## rhombohedral Ca$_{4}$Se$_{3}$ [No. 166]
r2SCAN meta-GGA results
near-Fermi-level density of states (DOS, window half-width ≈ 0.2 eV): 0.138 states/eV per atom

## orthorhombic Ir$_{3}$Rh$_{3}$Al$_{2}$ [No. 47]
DFT (PBEsol) results
calculated bandgap: 0.00 eV

## (11$\bar{2}$0)-oriented trigonal NaGeBiTe$_{3}$ surface [No. 156], 10.8 Å thick
MACE-MPA-0 (machine-learned potential) results
surface formation energy: 0.31 J/m²

## rutile SnO$_{2}$
DD-r2SCANH results
calculated largest energy gap near the Fermi level: 3.984 eV
calculated occupied-unoccupied gap: 3.984 eV
expt.: band gap 3.54 eV (rutile, 298 K, direct)

## (100)-oriented orthorhombic ordered Mg$_{0.5}$Zn$_{0.5}$Se surface [No. 31], 8.2 Å thick
r2SCAN+D3(BJ) results
ionization potential: 6.29 eV

## In3Al3As4Sb2 [Cm], neutral Sb-on-In antisite (next to 3 As and 1 Sb), 36-atom cell, from the pure elements
r2SCAN meta-GGA results
defect formation enthalpy ΔH$_{f}$: 1.92 eV

## tetragonal MgBeSnPbAs$_{4}$ [No. 82]
DFT (PBEsol) results
incompressibility: 56 GPa

## pyrochlore-type La$_{2}$Zr$_{2}$O$_{7}$, silicon on the oxygen site (Si$_{O}$) (next to 4 La), on 1 of 28 sublattice sites
DFT (PBEsol) results
substitution energy E$_{sub}$: 10.85 eV

## tetragonal Nb$_{4}$FeP [No. 124], tantalum on the niobium site (Ta$_{Nb}$), on 1 of 16 sublattice sites
r2SCAN meta-GGA results
substitution energy E$_{sub}$: -0.02 eV

## monoclinic NbW$_{2}$Mo$_{2}$S$_{10}$ [No. 8], sheet, layer number N = 1
r2SCAN meta-GGA results
near-Fermi-level density of states (DOS, window half-width ≈ 0.2 eV): 0.245 states/eV per atom

## Y4ScAu5 [P4/mmm], (110) surface, 4.9 Å film
r2SCAN meta-GGA results
near-Fermi-level density of states (DOS, window half-width ≈ 0.2 eV): 0.944 states/eV per atom

## (11$\bar{2}$0)-oriented rhombohedral BaTiH$_{4}$ surface [No. 166], 6.9 Å thick
HSE06 hybrid DFT results
E$_{vac}$ − E$_{F}$: 1.40 eV

## monoclinic YAuBi$_{2}$ [No. 12], neutral missing bismuth atom (V$_{Bi}$) (12-fold site), 32-atom supercell, elemental reference states
PET-MAD-S 1.6 (machine-learned potential) results
defect formation enthalpy ΔH$_{f}$: 0.32 eV

## monoclinic HfCl$_{2}$Br$_{2}$ [No. 13]
rev-vdW-DF2 results
incompressibility: 13 GPa

## (010)-oriented orthorhombic CdNiF$_{4}$ surface [No. 65], 10.4 Å thick
N12-SX results
ionization potential: 8.29 eV

## AuAsTe [P-1]
DFT (PBEsol) results
incompressibility: 47 GPa